Calculated properties

A Bi atom occupying a Mo lattice site in trigonal ordered W0.5Mo0.5S2 (P-3m1, trigonal) (1 in 8) was studied in optB88-vdW (remark: doubtful), where its net magnetic moment of the simulation cell (spin only) equals 0.932 μ_B. A Zn atom occupying a Ga lattice site in tetragonal Ga2S2Te (I4_1md, tetragonal) (1 in 12) was studied in vdW-DF-C09 (remark: doubtful), where its net magnetic moment of the simulation cell (spin only) equals 0.000 μ_B and its largest on-site spin moment equals 0.000 μ_B. Within DFT-LDA, V substituting for Mo in a sheet of MoSe2 (25% V) (remark: doubtful: the moment doesn't fit the electron count, so bands are partly filled on this k-mesh) is found to have a net magnetic moment of the simulation cell (spin only) of 0.520 μ_B and a largest on-site spin moment of 0.268 μ_B. Within r2SCAN meta-GGA, an Au atom occupying a Cu lattice site in rhombohedral IrCo2CuAl4 (R-3m, rhombohedral) (1 in 4) (remark: doubtful) is found to have a net magnetic moment of the simulation cell (spin only) of 8.2 μ_B. Within DFT (PBEsol), a Zr atom occupying a Nb lattice site in cubic NbCoPb (F-43m, cubic) (1 in 8) (remark: doubtful: the moment doesn't fit the electron count, so bands are partly filled on this k-mesh) is found to have a net magnetic moment of the simulation cell (spin only) of 0.569 μ_B and a largest on-site spin moment of 0.066 μ_B. Within r2SCAN meta-GGA, Nb substituting for Zr (8-fold site) in Zr3TiO8 (I-42m) (1 in 12) is found to have a net magnetic moment of the simulation cell (spin only) of 0.999 μ_B. Neutral antisite Sb on the Al sublattice (site 2 of 3) in triclinic Ga3Al3As5Sb (P1, triclinic) (24-atom cell) was studied in r2SCAN meta-GGA, where its net magnetic moment of the simulation cell (spin only) equals 0.001 μ_B and its largest on-site spin moment equals 0.000 μ_B. Within WC, a neutral H interstitial in K2PtF6 (P-3) (27-atom cell) is found to have a net magnetic moment of the simulation cell (spin only) of 1 μ_B and a largest on-site spin moment of 0.645 μ_B.